DFT results

orthorhombic Ag1 Pt5 (#65), (010)-oriented surface, 11.8 Å thick film by HSE06 (remark: doubtful: it includes the strain energy of another functional's geometry) -> surface energy 2.01 J/m2
orthorhombic In2 N3 Sc1 (#71), (010)-oriented surface, 4.6 Å thick film by SCAN+rVV10 (remark: doubtful: it includes the strain energy of another functional's geometry) -> surface energy 1.15 J/m2
monoclinic Ba1 In1 Pd1 (#12), (010)-oriented surface, 7.1 Å thick film by r²SCAN -> surface energy 0.78 J/m2
Sr2MgZnBi4 (I-4m2), (100) surface, 6.8 Å film by r²SCAN -> surface energy 0.64 J/m2
orthorhombic As4 Ga4 In1 P1 (#44), (010)-oriented surface, 6.0 Å thick film by PET-MAD-S 1.6 (machine-learned potential) -> surface energy 0.72 J/m2
RbI3 (Pnma), (001) surface, 14.7 Å film by HSE06 -> surface energy 0.06 J/m2
IrSb (P63/mmc), (11-20) surface, 12.0 Å film by HSE06 (remark: doubtful: it includes the strain energy of another functional's geometry) -> surface energy 1.20 J/m2
tetragonal In5 Pt1 (#140), (100)-oriented surface, 10.5 Å thick film by HISS (remark: doubtful: it includes the strain energy of another functional's geometry) -> surface energy 0.64 J/m2
hexagonal Ga1 In2 Mg6 (#189), (101̄0)-oriented surface, 13.9 Å thick film by HSEsol+SOC (remark: doubtful: it includes the strain energy of another functional's geometry) -> surface energy 0.75 J/m2
orthorhombic Hf6 Mn1 Zn5 (#71), (001)-oriented surface, 20.5 Å thick film by r2SCAN+rVV10 -> surface energy 2.15 J/m2
orthorhombic Ag2 Ge1 Te3 (#36), (110)-oriented surface, 13.2 Å thick film by HISS (remark: doubtful: it includes the strain energy of another functional's geometry) -> surface energy 0.22 J/m2
trigonal Cl6 Cs1 Li1 Sn1 (#149), (112̄0)-oriented surface, 13.0 Å thick film by PBEsol -> surface energy 0.22 J/m2
tetragonal Cu4 Mo1 (#139), (110)-oriented surface, 7.2 Å thick film by SG4 (remark: doubtful: it includes the strain energy of another functional's geometry) -> surface energy 2.17 J/m2
monoclinic Co2 La6 N1 (#12), (010)-oriented surface, 3.8 Å thick film by SevenNet-0 (machine-learned potential) -> surface energy 0.42 J/m2
Ba3Al2Ge4 (C2/m), (010) surface, 8.7 Å film by r²SCAN (remark: doubtful: it includes the strain energy of another functional's geometry) -> surface energy 0.80 J/m2
monoclinic Al2 Cu4 Ni1 (#8), (010)-oriented surface, 8.9 Å thick film by SevenNet-0 (machine-learned potential) -> surface energy 1.51 J/m2
tetragonal Co1 Ni1 Pt4 (#123), (110)-oriented surface, 3.8 Å thick film by PET-OMat-S (machine-learned potential) -> surface energy 2.07 J/m2
trigonal S3 Sr2 Y1 (#164), (112̄0)-oriented surface, 8.1 Å thick film by SevenNet-0 (machine-learned potential) -> surface energy 0.63 J/m2
tetragonal Bi1 Sb1 Ti2 Zr2 (#107), (100)-oriented surface, 4.0 Å thick film by r²SCAN -> surface energy 1.57 J/m2
orthorhombic Ag3 P1 Te4 (#31), (100)-oriented surface, 4.3 Å thick film by HSE03 (remark: doubtful: it includes the strain energy of another functional's geometry) -> surface energy 0.31 J/m2
triclinic Au2 Cu3 Pt2 (#2), (100)-oriented surface, 8.1 Å thick film by MACE-MPA-0 (machine-learned potential) -> surface energy 1.31 J/m2
hexagonal Ga1 La1 Rh1 (#194), (112̄0)-oriented surface, 8.7 Å thick film by PBEsol (remark: doubtful: the cells may differ in a second way, such as a distortion that only some of them made, so their differences needn't come from the stated change) -> surface energy 1.24 J/m2
La2Ir2Cu (Immm), (100) surface, 4.3 Å film by r²SCAN -> surface energy 1.04 J/m2
cubic F6 Re1 Sr1 (#225), (110)-oriented surface, 9.2 Å thick film by r²SCAN -> surface energy 0.57 J/m2
Sc4Pt2CuZn (R-3m), (11-20) surface, 4.6 Å film by r²SCAN -> surface energy 1.29 J/m2
monoclinic C1 Hf5 N4 (#12), (100)-oriented surface, 13.9 Å thick film by HSEsol (remark: doubtful: it includes the strain energy of another functional's geometry) -> surface energy 2.83 J/m2
monoclinic Mg3 Pd1 Zn1 (#12), (001)-oriented surface, 11.3 Å thick film by r²SCAN -> surface energy 1.13 J/m2
Ga3NAsSb (Imm2), (100) surface, 5.6 Å film by LDA (remark: doubtful: it includes the strain energy of another functional's geometry) -> surface energy 0.70 J/m2
tetragonal Hf1 Mo1 Pd1 Ti1 (#99), (110)-oriented surface, 4.6 Å thick film by PET-OMAD-S (machine-learned potential) -> surface energy 1.92 J/m2
rock salt indium(III) arsenide, (110)-oriented surface, 12.0 Å thick film by r2SCAN+SOC (remark: doubtful: it includes the strain energy of another functional's geometry) -> surface energy 0.59 J/m2; vs lab value: InAs (F-43m): surface energy = 0.43 J/m² (single crystal, (110) face, indentation)
orthorhombic Sc6 Si1 Zn5 (#65), (010)-oriented surface, 7.0 Å thick film by HISS (remark: doubtful: it includes the strain energy of another functional's geometry) -> surface energy 1.52 J/m2
rhombohedral Ni1 Ru1 Si3 W1 (#160), (112̄0)-oriented surface, 7.8 Å thick film by BEEF-vdW (remark: doubtful: it includes the strain energy of another functional's geometry) -> surface energy 1.73 J/m2